| Crystal | Symmetry | Theory | Remark | Bulk modulus [GPa] |
|---|---|---|---|---|
| MgAg2SbS4 | I-42m | PET-OMat-S (machine-learned potential) | - | 49 |
| MgZn3W4O16 | P2 | PET-OMAD-S+D3(BJ) (machine-learned potential) | - | 158 |
| GaVO4 | I41/a | PET-MAD-S 1.6 (machine-learned potential) | - | 50 |
| Pb4SSe2Te | P4/mmm | PET-MAD-S 1.6 (machine-learned potential) | - | 45 |
| CaMgS2 | P4/mmm | GGA-PBEsol | - | 68 |
| Cd6S3Se2Te | P-4m2 | PET-OMat-S (machine-learned potential) | - | 46 |
| ScAlSn | Cmcm | HSE06 hybrid DFT | - | 76 |
| WRu2Si | P4/mmm | PET-MAD-S 1.6 (machine-learned potential) | - | 255 |
| GaAl6Sb7 | I-4m2 | PET-OMat-S (machine-learned potential) | - | 49 |
| Ti2SiN | R-3m | GGA-PBEsol | - | 183 |
| CuAuAgIn2 | P3m1 | GGA-PBEsol | - | 95 |
| Ta3MoN4 | P-6m2 | HSE06 hybrid DFT | - | 374 |
| YAuP | P-6m2 | HISS | - | 115 |
| CdZn3Se3Te | Pmm2 | GGA-PBEsol | - | 57 |
| ZnYSn2 | I4/mmm | GGA-PBEsol | - | 69 |
| ScClI2 | C2/m | PET-MAD-S 1.6+D3(BJ) (machine-learned potential) | - | 12 |
| LaCo2Ga | R-3m | GGA-PBEsol | - | 94 |
| CsKCdO2 | C2/m | MACE-MPA-0 (machine-learned potential) | - | 24 |
| Zr2PdSi2 | Immm | GGA-PBEsol | - | 165 |
| TaNb3As2P2 | Cm | PET-MAD-S 1.6 (machine-learned potential) | - | 161 |
| Ca3GeS4 | Pmm2 | GGA-PBEsol | - | 59 |
| Ta5In3 | Cmmm | PET-OMat-S (machine-learned potential) | - | 148 |
| Mg2BN2I | C2/c | GGA-PBEsol | - | 69 |
| PbLu2O4 | Cmcm | MACE-MPA-0 (machine-learned potential) | doubtful: the cell is unstable against strain in DFT | 110 |
| BaCaAg2AsP | C2/m | GGA-PBEsol | - | 60 |
| CuAgZnGeS4 | I-4 | DFT-LDA | - | 85 |
| Mg3Hf4Zr2 | P-1 | PET-OMAD-S (machine-learned potential) | - | 66 |
| Al4PAs2Sb | I-4 | GFN1-xTB (tight binding) | - | 70 |
| MgPtPdAl | F-43m | HSEsol | - | 158 |
| VRh | Cmmm | GGA-PBEsol | - | 256 |
| BeSnPAs | I2_12_12_1 | GGA-PBEsol | - | 72 |
| Cd2Pt3Si | R-3m | HSE06 hybrid DFT | - | 171 |